{"compound": "α-AlF3(01-12) at its fivefold site", "system": "top Al atom (originally bonded to 5 F), 1.92 nm² cell", "method": "r2SCAN+rVV10", "Al Bader charge [e]": 2.66, "length of the shortest bond between Al and a surface atom [angstrom]": 1.73}
{"compound": "fluorinated α-Al2O3(0001) with 15.3 F/nm²", "system": "top Al atom (originally bonded to 3 O and 3 F) carrying 2 acnac (the surface has 2 F fewer; acnac = 4-iminopent-2-en-2-olate), periodic surface cell, 1.37 nm² in area", "method": "r2SCAN+rVV10", "remark": "a state may be metastable; crowded by its periodic images", "Al Bader charge [e]": 2.59, "sum of the Bader charges of the ligands [e]": -1.61, "outward relaxation of the Al atom [angstrom]": 2.77, "length of the shortest bond between Al and a surface atom [angstrom]": 1.78, "remaining back-bond count of the Al atom to the surface": 1}
{"compound": "amorphous AlOF", "system": "top Al atom (originally bonded to 4 F and 2 O) carrying 1 PMe3, in a rebuilt form of the surface, 1.39 nm² cell", "method": "r2SCAN+rVV10", "remark": "a state may be metastable; one site of one small amorphous model", "Al Bader charge [e]": 2.56, "sum of the Bader charges of the ligands [e]": 0.14, "outward relaxation of the Al atom [angstrom]": 0.05, "length of the shortest bond between Al and a surface atom [angstrom]": 1.79, "remaining back-bond count of the Al atom to the surface": 5}